Task: estimate the r2SCAN+rVV10 result for a surface Ta atom (bonded to 4 N, and to N of the adsorbate; 0.5 Å below the adsorbate-free surface's top heavy atom) beside intact adsorbed HfCp(NMe2)3 on clean cubic TaN(100) in a distorted geometry (coverage = 0.65/nm2) (remark: the thin slab distorts; the surface is metastable, as it has a lower form; a bond of the surface opens).
Answer: shortest Ta–N bond length 2.21 Å, Ta-N bond length (max) 2.29 Å and Ta–N bond length to the adsorbate 2.26 Å